- Al1 Pd2 Pt1 (I4/mcm, no. 140): DFT (r2SCAN) colour CIELAB (L*) 83, colour CIELAB (a*) -3, colour CIELAB (b*) 4, colour CIELAB (C*) 5
- In1 Nb2 Ta1 (P4/mmm, no. 123): DFT (r2SCAN) colour CIELAB (L*) 80, colour CIELAB (a*) -2, colour CIELAB (b*) 3, colour CIELAB (C*) 3
- Fe1 Pd3 (P63/mmc, no. 194): DFT (r2SCAN) colour CIELAB (L*) 85, colour CIELAB (a*) 0.00, colour CIELAB (b*) 3, colour CIELAB (C*) 3
- Br1 Mn1 O3 Sr2 (P4/nmm, no. 129): r2SCAN+U+rVV10 colour CIELAB (L*) 39, colour CIELAB (a*) 1, colour CIELAB (b*) 3, colour CIELAB (C*) 3
- Cu1 Ga1 Se3 Ti1 (Cmcm, no. 63): DFT (r2SCAN) colour CIELAB (L*) 72, colour CIELAB (a*) -1, colour CIELAB (b*) 7, colour CIELAB (C*) 7
- Cs3 S6 Th1 Y2 (C2/m, no. 12): r2SCAN+rVV10 colour CIELAB (L*) 41, colour CIELAB (a*) -1, colour CIELAB (b*) -8, colour CIELAB (C*) 8
- In2 Nb2 S6 Ta1 (R32, no. 155): r2SCAN+rVV10 colour CIELAB (L*) 66, colour CIELAB (a*) 0.00, colour CIELAB (b*) -8, colour CIELAB (C*) 8
- Hf1 P2 Zr2 (P4/mbm, no. 127): DFT (r2SCAN) colour CIELAB (L*) 73, colour CIELAB (a*) 4, colour CIELAB (b*) 0.00, colour CIELAB (C*) 4
- Ag3 Cu2 Zn4 (C2/m, no. 12): DFT (r2SCAN) colour CIELAB (L*) 88, colour CIELAB (a*) 6, colour CIELAB (b*) 18, colour CIELAB (C*) 19
- Cr2 V2 W3 (R-3m, no. 166): DFT (r2SCAN) colour CIELAB (L*) 81, colour CIELAB (a*) 0.00, colour CIELAB (b*) 1, colour CIELAB (C*) 2
- Ge4 Pd1 Pt1 (Pnc2, no. 30): DFT (r2SCAN) colour CIELAB (L*) 78, colour CIELAB (a*) 1, colour CIELAB (b*) -2, colour CIELAB (C*) 2
- PtSeCl (P42/mmc): DFT (r2SCAN) colour CIELAB (L*) 76, colour CIELAB (a*) -2, colour CIELAB (b*) 4, colour CIELAB (C*) 4
- Ca2ScPd5Zn2 (P4/mbm): DFT (r2SCAN) colour CIELAB (L*) 79, colour CIELAB (a*) -3, colour CIELAB (b*) 6, colour CIELAB (C*) 6
- Ni1 Sc1 Zn3 (Pm-3m, no. 221): DFT (r2SCAN) colour CIELAB (L*) 80, colour CIELAB (a*) 8, colour CIELAB (b*) 10, colour CIELAB (C*) 12
- Al2 Au1 Sc1 (Cmcm, no. 63): DFT (r2SCAN) colour CIELAB (L*) 80, colour CIELAB (a*) -2, colour CIELAB (b*) 4, colour CIELAB (C*) 5
- Ca4 Ga2 Zn1 (R-3m, no. 166): DFT (r2SCAN) colour CIELAB (L*) 76, colour CIELAB (a*) -3, colour CIELAB (b*) -3, colour CIELAB (C*) 4
- Mg3 Pd1 (Cmcm, no. 63): DFT (r2SCAN) colour CIELAB (L*) 93, colour CIELAB (a*) -2, colour CIELAB (b*) 2, colour CIELAB (C*) 3
- Co2 Pd1 Ti1 (P4/mmm, no. 123): DFT (r2SCAN) colour CIELAB (L*) 84, colour CIELAB (a*) -3, colour CIELAB (b*) -2, colour CIELAB (C*) 3
- Sc6CSe5 (C2/m): DFT (r2SCAN) colour CIELAB (L*) 50, colour CIELAB (a*) 9, colour CIELAB (b*) -8, colour CIELAB (C*) 12
- Ge1 N2 Sb1 Ti4 (P-6m2, no. 187): DFT (r2SCAN) colour CIELAB (L*) 79, colour CIELAB (a*) -3, colour CIELAB (b*) 3, colour CIELAB (C*) 4
- In6Ga3Sn (R32): DFT (r2SCAN) colour CIELAB (L*) 93, colour CIELAB (a*) 1, colour CIELAB (b*) -1, colour CIELAB (C*) 2
- As2 In1 Zn2 (P-3m1, no. 164): DFT (r2SCAN) colour CIELAB (L*) 76, colour CIELAB (a*) -1, colour CIELAB (b*) -2, colour CIELAB (C*) 2
- Al3 Mn1 Ru2 Ti3 (P-62m, no. 189): DFT (r2SCAN) colour CIELAB (L*) 81, colour CIELAB (a*) -2, colour CIELAB (b*) 2, colour CIELAB (C*) 3
- YSc2MgPd4 (R-3m): DFT (r2SCAN) colour CIELAB (L*) 73, colour CIELAB (a*) 5, colour CIELAB (b*) 11, colour CIELAB (C*) 12